First-principles data

At the ωB97X-D3(BJ) level, gas-phase ligand exchange between ScCl$_3$ and GeH$_4$ to form ScHCl$_2$ and GeH$_3$Cl shows a r(Sc–Cl) of the reacting bond in the first reactant of 2.27 Å, a Mayer's bond order for the reacting scandium-chlorine bond in the first-listed reactant of 1.09, a Sc partial charge in the first reactant (Hirshfeld scheme) of 0.70 e, a Ge–H bond length (reacting bond, second reactant) of 1.53 Å, a second-reactant Mayer bond order for the Ge–H bond that undergoes reaction of 0.96 and a Hirshfeld atomic charge q(Ge) in the second reactant of 0.24 e.
At the ωB97X-D3(BJ) level, an intermediate in the gas-phase ligand metathesis Sc(CH$_3$)$_2$Cl + Al(CH$_3$)$_3$ → Sc(CH$_3$)$_3$ + Al(CH$_3$)$_2$Cl (singlet, with both the old and the new bonds) shows a r(Sc–Cl) of the scissile bond of 2.44 Å, a Mayer bond order for the scandium–chlorine bond that undergoes cleavage in the reaction of 0.62, a r(Al–C) of the scissile bond of 2.08 Å, a Mayer bond order for the aluminum–carbon bond that undergoes cleavage in the reaction of 0.67, a Sc–C separation for the bond created by the reaction of 2.29 Å and a bond order (Mayer) of the Sc–C bond formed on going from reactants to products of 0.52.
At the ωB97X-D3(BJ) level, the gas-phase ligand exchange ScBr3 + SiCl4 → ScBr2Cl + SiBrCl3 shows a d(Sc–Cl) of the new bond in the first product of 2.26 Å, a Sc-Cl Mayer BO (bond formed, product 1) of 1.11, a q$_{Hirshfeld}$(Sc) in product 1 of 0.63 e, a length of the newly formed Si–Br bond in the second product of 2.18 Å, a Mayer bond index for the Si-Br bond formed in the second product of 1.25 and a Hirshfeld charge on Si in the second product of 0.32 e.